Calculated properties

* intermetallic Hf₃Ir₂CuAl₃ (P31m): DFT (LDA) density of states N(E) averaged over approximately E_F ± 0.4 eV 0.368 states/eV per atom
* SnTaSSe₃ (P3m1), neutral Sn on the Ta site (Sn_{Ta}), 24-atom cell: rev-vdW-DF2 density of states N(E) averaged over approximately E_F ± 0.4 eV 0.260 states/eV per atom
* BaLaTi2O5 (P4/mmm), Hf substituting for Ba, 1 in 4: DFT-PBEsol density of states N(E) averaged over approximately E_F ± 0.4 eV 0.512 states/eV per atom
* MoTa₃AsP₃ (Amm2): TASK density of states N(E) averaged over approximately E_F ± 0.4 eV 0.305 states/eV per atom
* LaCu10In (Pmmm), neutral Cu vacancy (site 3 of 5), 24-atom cell: r2SCAN+SOC density of states N(E) averaged over approximately E_F ± 0.4 eV 0.391 states/eV per atom
* Sc₄CSeS₂ (I4/mmm): DFT-r2SCAN density of states N(E) averaged over approximately E_F ± 0.4 eV 0.361 states/eV per atom, shear modulus (VRH average) 75.28 GPa, Young's modulus E in the Hill approximation 182.4 GPa, elastic stiffness coefficient c11 251.7 GPa, elastic stiffness coefficient c12 34.52 GPa, elastic stiffness coefficient c13 38.44 GPa
* W₂V₂CN₃ (Fmm2), neutral missing N atom (Va_{N}) (next to 4 V and 2 W), 24-atom cell: DFT-PBEsol density of states N(E) averaged over approximately E_F ± 0.4 eV 0.428 states/eV per atom, spin polarisation near the Fermi level 3.81 %, cell spin magnetic moment 1.247 μ_B, largest on-site spin moment 0.217 μ_B
* Rb2NbCl6 (Fm-3m): r2SCAN+SOC (remark: doubtful: the average over energy may be far from the value at the Fermi level itself, and can even change the other way) density of states N(E) averaged over approximately E_F ± 0.4 eV 0.785 states/eV per atom